Computed values

At the PBEsol0 level, the point defect Br_Cl (2-fold site) in tetragonal KMnCl₃ (I4/mcm) (1 in 24) shows a theoretical largest spacing between adjacent energy levels near the Fermi level of 5.864 eV, a theoretical HOMO-LUMO gap of 5.864 eV, a total spin moment per cell of 0.000 μ_B and a largest local spin magnetic moment μ_spin of 4.531 μ_B.

At the DFT-PBEsol level, the (110) surface of PdAuSn (I4mm) (7.5 Å film) shows a specific surface energy of 0.70 J m-2.

At the hybrid DFT (HSE06) level, the (1 1 0) surface of tetragonal Zr₂AuAg (P4/mmm) (6.5 Å film) (remark: doubtful: it includes the strain energy of another functional's geometry) shows a specific surface energy of 1.39 J m-2.

According to DFT (r2SCAN), the (11-20) surface of rhombohedral Co₂Pd₂Ni₃ (R3m) (3.9 Å film) has an average nearest-neighbor distance ⟨dNN⟩ of 2.367 Å, a film thickness t from the outermost nuclear positions of 2.842 Å and a minimum atomic pair distance r_min of 2.159 Å.

According to HSEsol, a (110) film of Zr2TaFe (about 9 Å thick, with Co for the outermost Fe) has a density of states N(E) averaged over approximately EF ± 0.2 eV of 0.547 states/eV per atom.

According to optB88-vdW, the (010) surface of PtNi2 (Cmcm) (11.0 Å film) has a vacuum work function of 5.18 eV.

At the hybrid DFT (HSE06) level, the (11-20) surface of trigonal RbNaTeBr₆ (P312) (11.0 Å film) shows a theoretical min. direct gap of 1.680 eV.

According to hybrid DFT (HSE06), a neutral vanadium-on-Pd antisite defect in cubic V₂Pd (Fd-3m) (24-atom cell) has a density of states N(E) averaged over approximately EF ± 0.4 eV of 0.623 states/eV per atom.

At the optB88-vdW level, the point defect In_Sn in monoclinic AgSnAsTe₃ (P2₁/m) (1 in 4) shows a theoretical HOMO-LUMO gap of 0.000 eV.

At the DFT (r2SCAN) level, the point defect Ge_Zn in trirutile ZnTa₂O₆ (1 in 4) shows a theoretical largest spacing between adjacent energy levels near the Fermi level of 1.377 eV and a theoretical HOMO-LUMO gap of 1.377 eV. When undoped ZnTa2O6 (Pbcn) is measured, the band gap is 4.36 eV.

At the DFT-PBEsol level, the (1 0 0) surface of orthorhombic NbRu₅ (Cmmm) (3.8 Å film) shows a density of states N(E) averaged over approximately EF ± 0.2 eV of 1.612 states/eV per atom.

At the r2SCAN+rVV10 level, the point defect v_Mo⁰ (site 2 of 2) in trigonal Mo₂VSnS₈ (P3m1) (36-atom cell) shows a mean radial shift ⟨Δr⟩ of the defect's first neighbours (negative if inward) of 0.061 Å and a maximum atomic displacement in the host lattice of 0.332 Å.